[r2SCAN meta-GGA] silver bismuthate (AgBiO3) (Cmmm): O 2p orbital occupancy per atom = 4.9, mean energy of the filled oxygen 2p states measured from the Fermi level = -3.62 eV
[r2SCAN meta-GGA] Ir3Nb12Ta (Pmmm): Ta 5d orbital occupancy per atom = 3.9, mean energy of the filled tantalum 5d states measured from the Fermi level = -1.88 eV, Nb 4d orbital occupancy per atom = 4.2, mean energy of the filled niobium 4d states measured from the Fermi level = -2.21 eV, Ir 5d orbital occupancy per atom = 7.8, mean energy of the filled iridium 5d states measured from the Fermi level = -3.43 eV
[r²SCAN+rVV10] Au2BaSb2Sr (P-3m1): Ba 5p orbital occupancy per atom = 6.0, mean energy of the filled barium 5p states measured from the Fermi level = -14.25 eV, Au 5d orbital occupancy per atom = 9.8, mean energy of the filled gold 5d states measured from the Fermi level = -5.16 eV, Sb 5s orbital occupancy per atom = 1.7, mean energy of the filled antimony 5s states measured from the Fermi level = -9.90 eV
[r2SCAN meta-GGA] AmBO3 (Pnma): Am 6d orbital occupancy per atom = 1.1, mean energy of the filled americium 6d states measured from the valence band edge = -4.72 eV, Am 5f orbital occupancy per atom = 6.2, mean energy of the filled americium 5f states measured from the valence band edge = -0.50 eV, B 2p orbital occupancy per atom = 1.0, mean energy of the filled boron 2p states measured from the valence band edge = -5.96 eV
[r2SCAN meta-GGA] spinel copper cobalt sulfide: Cu 3d orbital occupancy per atom = 9.6, mean energy of the filled copper 3d states measured from the Fermi level = -2.76 eV, Co 3d orbital occupancy per atom = 7.6, mean energy of the filled cobalt 3d states measured from the Fermi level = -1.89 eV, S 3p orbital occupancy per atom = 4.6, mean energy of the filled sulfur 3p states measured from the Fermi level = -4.03 eV
[r2SCAN meta-GGA] Al2Cu4Pa (I4/mmm): Al 3p orbital occupancy per atom = 2.5, mean energy of the filled aluminum 3p states measured from the Fermi level = -4.02 eV
[r2SCAN meta-GGA] H3LiRa (Pm-3m): H 1s orbital occupancy per atom = 1.6, mean energy of the filled hydrogen 1s states measured from the valence band edge = -1.54 eV
[r2SCAN meta-GGA] Al3Ge2PtZr3 (P-62m): Ge 4s orbital occupancy per atom = 1.2, mean energy of the filled germanium 4s states measured from the Fermi level = -9.72 eV, Ge 4p orbital occupancy per atom = 3.0, mean energy of the filled germanium 4p states measured from the Fermi level = -3.69 eV
[r2SCAN meta-GGA] ZnHfTeO6 (P-31c): Te 5p orbital occupancy per atom = 1.2, mean energy of the filled tellurium 5p states measured from the valence band edge = -5.28 eV, O 2p orbital occupancy per atom = 5.0, mean energy of the filled oxygen 2p states measured from the valence band edge = -2.31 eV
[r2SCAN meta-GGA] In3Sn2Bi (P21/m): Sn 5p orbital occupancy per atom = 2.4, mean energy of the filled tin 5p states measured from the Fermi level = -2.89 eV, Bi 6s orbital occupancy per atom = 1.7, mean energy of the filled bismuth 6s states measured from the Fermi level = -10.81 eV, Bi 6p orbital occupancy per atom = 3.1, mean energy of the filled bismuth 6p states measured from the Fermi level = -2.77 eV
[r2SCAN meta-GGA] Fe2Co (P4/mmm): Fe 3d orbital occupancy per atom = 6.7, mean energy of the filled iron 3d states measured from the Fermi level = -2.90 eV, Co 3d orbital occupancy per atom = 7.8, mean energy of the filled cobalt 3d states measured from the Fermi level = -2.78 eV
[r²SCAN+rVV10] NaTe3 (P-3c1): Te 5s orbital occupancy per atom = 1.9, mean energy of the filled tellurium 5s states measured from the valence band edge = -10.83 eV, Te 5p orbital occupancy per atom = 4.3, mean energy of the filled tellurium 5p states measured from the valence band edge = -2.42 eV
[r²SCAN+U] BiCuNpO6 (Cc): Np 6d orbital occupancy per atom = 1.7, mean energy of the filled neptunium 6d states measured from the valence band edge = -4.28 eV, Np 5f orbital occupancy per atom = 3.5, mean energy of the filled neptunium 5f states measured from the valence band edge = -2.65 eV, O 2p orbital occupancy per atom = 4.7, mean energy of the filled oxygen 2p states measured from the valence band edge = -2.99 eV
[r²SCAN+rVV10] PaPo2 (Immm): Pa 6d orbital occupancy per atom = 2.7, mean energy of the filled protactinium 6d states measured from the Fermi level = -3.34 eV, Pa 5f orbital occupancy per atom = 1.8, mean energy of the filled protactinium 5f states measured from the Fermi level = -0.76 eV, Po 6p orbital occupancy per atom = 4.1, mean energy of the filled polonium 6p states measured from the Fermi level = -2.99 eV
[r2SCAN meta-GGA] Ag2BaEu (Pmn21): Ag 4d orbital occupancy per atom = 9.8, mean energy of the filled silver 4d states measured from the Fermi level = -5.02 eV
[r2SCAN meta-GGA] AlCoGaRh (F-43m): Ga 4p orbital occupancy per atom = 2.3, mean energy of the filled gallium 4p states measured from the Fermi level = -4.47 eV, Al 3p orbital occupancy per atom = 2.1, mean energy of the filled aluminum 3p states measured from the Fermi level = -4.51 eV